[r²SCAN] K4Pd2S5O (Cm): volume = 21.7 Å³/atom
[LDA (VWN)] CdEr3N (Pm-3m): density of states within about 0.2 eV of the Fermi level = 7.361 states/eV per atom, spin polarisation near the Fermi level = -86.71 %, largest spin moment on one atom = 2.432 μB
[r²SCAN] CdGaAlSeS2Te (P1) (remark: doubtful): hole mass (harmonic mean over directions) = 0.475 m_e
[PBEsol+D3] ordered Ag2ZnIn0.5Ga0.5 (Cmmm): density of states within about 0.4 eV of the Fermi level = 0.296 states/eV per atom